{"compound": "monoclinic (P21/c) ZrO2 with Er on 6.25% of the cation sites and compensating vacancies on 1.56% of the O sites", "system": "stress-free, one quasi-random Zr30Er2O63 cell", "method": "r2SCAN+rVV10", "remark": "not checked against measurements", "Hill bulk modulus [GPa]": 181, "Hill shear modulus [GPa]": 87}
{"compound": "t-ZrO2 (space group P42/nmc) co-doped with 3.12% Al and 3.12% Y on cation sites plus 1.56% compensating V_O per O site", "system": "stress-free, one quasi-random Zr30AlYO63 cell", "method": "r2SCAN+rVV10", "remark": "not checked against measurements", "Hill bulk modulus [GPa]": 186, "Hill shear modulus [GPa]": 66}
{"compound": "Sm-doped polar orthorhombic Hf0.5Zr0.5O2 (Pca2₁) with Sm on 12.5% of cation sites and charge-compensating vacancies on 3.12% of O sites", "system": "stress-free, one quasi-random Hf14Zr14Sm4O62 cell", "method": "DFT-HSE06", "remark": "not checked against measurements; the polar phase is strongly distorted", "Hill bulk modulus [GPa]": 189, "Hill shear modulus [GPa]": 88}
{"compound": "polar orthorhombic (Pca21) HfO2 with Al on 6.25% of the cation sites and Nb on 6.25% of the cation sites", "system": "stress-free, one quasi-random Hf28Al2Nb2O64 cell", "method": "DFT-r2SCAN", "remark": "not checked against measurements", "Hill bulk modulus [GPa]": 191, "Hill shear modulus [GPa]": 105}
{"compound": "polar orthorhombic (Pca21) Hf0.5Zr0.5O2 with Ga on 12.5% of the cation sites and Nb on 12.5% of the cation sites", "system": "stress-free, one quasi-random Hf12Zr12Ga4Nb4O64 cell", "method": "DFT-PBEsol", "remark": "not checked against measurements; uncertain, as one strain is very soft", "Hill bulk modulus [GPa]": 164, "Hill shear modulus [GPa]": 86}
{"compound": "Y,Ta-codoped polar orthorhombic Hf0.5Zr0.5O2 (Pca2₁) with 12.5% Y and 12.5% Ta on the cation sites", "system": "stress-free, one quasi-random Hf12Zr12Y4Ta4O64 cell", "method": "DFT-r2SCAN", "remark": "not checked against measurements", "Hill bulk modulus [GPa]": 192, "Hill shear modulus [GPa]": 103}
{"compound": "polar orthorhombic (space group No. 29) ZrO2 co-substituted with Al (6.25% of cation sites) and Si (3.12% of cation sites) plus compensating O-site vacancies (1.56% of O sites)", "system": "stress-free, one quasi-random Zr29Al2SiO63 cell", "method": "DFT (LDA)", "remark": "not checked against measurements; the polar phase is strongly distorted", "Hill bulk modulus [GPa]": 212, "Hill shear modulus [GPa]": 76}